DFT results

Calculations on W replacing Zr in ZrAgCu₄ (F-43m) (1 in every 4 substituted) with DFT-PBE (remark: doubtful: the average over energy may be far from the value at the Fermi level itself, and can even change the other way) yield a D(E) averaged from about 0.4 eV below to about 0.4 eV above EF of 0.480 states/eV per atom.
With DFT-PBE, we obtain for a neutral missing Cd atom in CdS (cadmium monosulfide) (I-4m2) (32-atom supercell at -0.5% (001) epitaxial strain) (remark: doubtful: the moment doesn't fit the electron count, so bands are partly filled on this k-mesh) a net spin magnetic moment per cell of 0.885 μ_B and a maximum local spin moment of 0.093 μ_B.